At the GGA-PBEsol level, YScCO (C2/m) (remark: doubtful: the gap is so narrow that the bands may be inverted) shows an electron effective mass m* of 0.29 m_0.
At the HISS level, Ra2GeO4 (I4/mmm) shows an electron effective mass m* of 0.33 m_0.
According to revTPSS, K2SiAsP (Ima2) has an electron effective mass m* of 0.76 m_0.
At the GGA-PBEsol level, Ag3AuIn4O8 (R-3m) shows an electron effective mass m* of 0.94 m_0.
According to rVV10, Ga3SeS2 (Cm) has an electron effective mass m* of 0.13 m_0.
According to rMS-RPBEl, MgBiS2Br (C2/m) has an electron effective mass m* of 0.43 m_0.
According to LDA, Li2TeF6 (P312) has an electron effective mass m* of 1.49 m_0.
At the r²SCAN level, RbKMn2F6 (I-42m) (remark: not the ground state) shows an electron effective mass m* of 0.49 m_0.
At the TASK level, CaTlSCl (R3m) shows an electron effective mass m* of 1.16 m_0.
At the GGA-PBEsol level, SnZn3S4 (P-43m) (remark: doubtful: the gap is so narrow that the bands may be inverted) shows an electron effective mass m* of 0.37 m_0.
At the r2SCAN+D3(BJ) level, Bi5SbS2Te7 (Cm) shows an electron effective mass m* of 0.25 m_0.
According to GGA-PBEsol, SbGaS2Te (Cc) (remark: doubtful) has an electron effective mass m* of 0.62 m_0.